formula	system	method	remark	mean bond length of N bound to 4 cations (inside the film) [Å]	mean Bader charge of N bound to 4 cations (inside the film) [e]
substrate-free ZrO2 film with a thickness of 5 cation layers, cut parallel to the (111) plane of the polar Pca21 crystal	polar axis c, with 1 × (O replaced by N on the positive face and H⁺ added on the negative face) per 46 Å² cell	r2SCAN+rVV10	not checked against measurements	2.14	-1.64
substrate-free HfO2 film with a thickness of 8 cation layers, cut parallel to the (011) plane of the polar Pca21 crystal	polar axis c, with 1 × (O replaced by NH) on each face per 37 Å² cell	r2SCAN+rVV10	not checked against measurements; it may have no barrier to the lower form; only metastable	2.12	-1.67